Calculations on Nb on Ba's site in tetragonal BaTiO3 (space group P4mm) with r²SCAN with HSE06 band edges + a polaron self-interaction correction (remark: the perfect host is probably unstable at 0 K) yield a ZPL for capture of a valence-band hole (initial charge state +2) of 2.44 eV, an E_rel (h⁺ capture at q = +2) of 0.86 eV, an average vibrational quantum for hole capture by a center of charge +2 of 67 meV, a lower bound on the HR factor for hole capture at charge +2 of 12.7, a classical hole capture barrier (q = +2) of 0.73 eV and a FWHM at 300 K of the luminescence from hole capture by a centre of charge +2 of 0.61 eV.

With DD-PBE0 on HSE06 geometries, we obtain for a Li_Ga-F_O pair in β-Ga2O3 (space group C2/m, No. 12) (charge +1, spin 1, on the Ga site with 4 O at a mean 1.84 Å and the O site with 3 Ga at a mean 1.91 Å, about Cs symmetry, nucleus: Ga with 4 O at 1.82 to 1.89 Å, 1.89 Å from the atom with the most spin, mean of 2 alike) (remark: the isotropic part lacks core polarization) an A_iso(⁶⁹Ga) of -39.2 MHz and an axial hyperfine coupling constant b of ⁶⁹Ga (with A∥ = a + 2b) of 0.63 MHz.

Calculations on the decomposition of surface-bound N2O to surface-bound NO and N on Mo(110) with 4.5 coadsorbed N(CH3)2 per nm² (surface cell area 1.12 nm²) with harmonic transition-state theory on r²SCAN+rVV10//rev-vdW-DF2 (remark: the same calculation in rev-vdW-DF2 missed its lab check on clean surfaces' barriers; an adsorbed state may be short-lived; it may split as it lands; the layer rearranges into a higher form than its reference, and a lower one may exist; no saddle, as the path falls straight to the products) yield a log10 of the forward rate constant in s⁻¹ at 200 °C of 9.8, a log10 of the forward rate constant in s⁻¹ at 300 °C of 10.5 and a log10 of the forward rate constant in s⁻¹ at 400 °C of 11.1.

Calculations on loss of one Cl from SiCl2OC(CH3)(CHC(CH3)(O))* to form SiClOC(CH3)(CHC(CH3)(O))* and Cl* on mixed Co/Si-terminated CoSi2(110) with rev-vdW-DF2 (remark: this method missed its lab check) yield an activation barrier relative to the adsorbed reactant of 0.22 eV.